## aminated monoclinic HfO2(001), with 3.8 bridging NH2 and 3.8 bridging OH per nm², then modified (NH2 replaced by Br: 2.8 per nm²), recoil ejection of Br from the surface, kick along the outward normal to the Br atom, which has 2 Br-Hf bonds to the surface and lies 0.15 Å below the highest atom, 1.06 nm² cell at 0 K, one trajectory after a recoil of 5.984 eV
r2SCAN molecular dynamics results
rise of the Br (at 14.8 fs): 0.55 Å
rise of the Br (at 28.3 fs): 1.02 Å
rise of the Br (at 43.3 fs): 1.51 Å
rise of the Br (at 61.3 fs): 2.04 Å
rise of the Br (at 79.3 fs): 2.53 Å
rise of the Br (at 98.8 fs): 3.03 Å